Simulation summary

Compound & Space group & Method & Mean Bader charge on actinium atoms [e] & Mean Bader charge on iodine atoms [e] & Mean Bader charge on oxygen atoms [e] \\
\hline
Ac3I2O10 & I4/mmm & r2SCAN & 2.37 & 2.78 & -1.27 \\